{"formula": "Ga4AlPSb4", "sg": "Imm2", "case": "(100) surface, 4.2 Å film", "xc": "GGA-PBEsol", "calculated energy band gap [eV]": 0.5}
{"formula": "LiFeO₃", "sg": "Pnna", "case": "(100) surface, slab thickness = 9.5 Å", "xc": "r²SCAN", "remark": "not the ground state", "nearest-neighbor distance averaged over all atoms [Å]": 1.796, "extent of the slab's atomic coordinates along the surface normal [Å]": 8.891, "shortest interatomic distance d_min [Å]": 1.667}